Simulation summary

| compound | space group | system | theory | result |
|---|---|---|---|---|
| Zn2YbAs2(11-20) surface | P-3m1, No. 164 | 8.3 Å film | HSE06 | electron affinity 3.0 eV |
| Au4Lu | I4/m, No. 87 | - | r2SCAN | lattice constant a 6.696 Å; lattice constant c 4.145 Å; density 17.21 g/cm³; mean distance to the nearest neighbour 2.959 Å; shortest distance between two atoms 2.958 Å |
| In3CuCo(11-20) surface | P3m1, No. 156 | 8.8 Å film | PBEsol | work function 4.4 eV |
| manganese sulphate | Cmcm, No. 63 | - | mBJ | mean electron effective mass 1.86 m_e |